Simulation summary

LiLaMo$_2$O$_8$ in I-4, tetragonal, at 4 GPa / PBEsol+U / theoretical smallest valence-to-conduction band gap at the same k-point 3.349 eV